Simulation summary

orthorhombic HgZn2S3 in No. 43 / r2SCAN+rVV10 / net spin moment 0.00 Bohr magnetons per atom
monoclinic LaBiOS2 in No. 11 / r2SCAN+rVV10 / net spin moment 0.00 Bohr magnetons per atom
monoclinic Ba6Sc2Ga4O15 in No. 13 / r2SCAN meta-GGA / net spin moment 0.00 Bohr magnetons per atom
tetragonal PbTe2 in No. 140 / r2SCAN+rVV10 / net spin moment 0.00 Bohr magnetons per atom